Computed values

WMo2 in P-1; LDA; density of states within about 0.2 eV of the Fermi level: 0.591 states/eV per atom
Rb5AuI4 in I4/mmm, +0.5% biaxial strain in the (001) plane; r2SCAN; lowest optical phonon at the zone centre (negative if imaginary): 13.77 cm⁻¹; mean electronic relative permittivity: 2.781; long-wavelength refractive index (mean over directions): 1.668; birefringence (extraordinary less ordinary index): -0.004
Mg2CdZn2O5 in I-4m2; PBEsol; formation energy: -1.8 eV/atom
CsAgHfF6 in P312; PBEsol; lowest optical phonon at the zone centre (negative if imaginary): 28.44 cm⁻¹; mean electronic relative permittivity: 2.125; long-wavelength refractive index (mean over directions): 1.458; birefringence (extraordinary less ordinary index): -0.059
RuSi in P4/nmm, on the lattice of PtSi; r2SCAN; mean distance to the nearest neighbour: 2.361 Å; mean distance from the Ru site to its 6 nearest neighbours: 2.538 Å
HgNi in Pm-3m, -0.75% biaxial strain in the (001) plane; HISS; lowest optical phonon at the zone centre (negative if imaginary): 182.5 cm⁻¹
Ti3HfCN3 in I4mm; MACE-MPA-0 (machine-learned potential); volume: 10 Å³/atom
Cu2GeSTe2 in Imm2, +3% uniaxial strain along [001]; HSE06; volume: 24 Å³/atom